First-principles data

GGA-PBEsol gives Al2GaPAs2 (Cm, No. 8) (remark: doubtful) an electron effective mass m* of 0.32 m0. GGA-PBEsol gives Y2GaN3 (P3m1, No. 156) an electron effective mass m* of 0.28 m0. r2SCAN meta-GGA gives LaBa2SbO6 (R-3, No. 148) (applied [1-100]–[11-20] shear of +1.5%) (remark: doubtful) an electron effective mass m* of 0.64 m0. DFT-LDA predicts that SiGe2N4 (P21/m) (+3% biaxial strain in the (010) plane, other dimensions held) has an electron effective mass m* of 0.33 m0. GLLB-SC gives Li8SiGeO8 (Amm2) (+1.6% uniaxial strain along [010]) an electron effective mass m* of 0.72 m0. r2SCAN meta-GGA predicts that Zn2Na2O3 (P43212, No. 96) (+1% (100) biaxial strain) has an electron effective mass m* of 0.29 m0. PBE+U predicts that CuSbOSe (R3m, No. 160) (remark: doubtful) has an electron effective mass m* of 0.82 m0. r2SCAN meta-GGA predicts that LuYSi2O7 (C2, No. 5) (uniaxial strain ε = -0.8% along [001]) has an electron effective mass m* of 0.52 m0. GGA-PBE gives Mn2PI (Cm, No. 8) (remark: doubtful) an electron effective mass m* of 0.78 m0. GGA-PBEsol gives Li7NaO4 (Cm, No. 8) (+0.5% (010) biaxial strain) an electron effective mass m* of 0.65 m0. DFT-LDA predicts that a sheet of Mo2S3Se has an electron effective mass m* of 0.53 m0. WC gives In5ScN6 (P31m) an electron effective mass m* of 0.13 m0. r2SCAN meta-GGA predicts that RbAgCl2 (P-3m1) has an electron effective mass m* of 0.38 m0. DFT-LDA predicts that Ge4SSe2Te (Pm) (-0.5% uniaxial strain along [010]) (remark: doubtful) has an electron effective mass m* of 0.24 m0. GGA-PBEsol predicts that LiNbO3 (C2/m) (-0.5% uniaxial strain along [010]) (remark: doubtful) has an electron effective mass m* of 1.49 m0. GGA-PBEsol predicts that Hf2PbCaO6 (P4/mmm, No. 123) has an electron effective mass m* of 0.62 m0.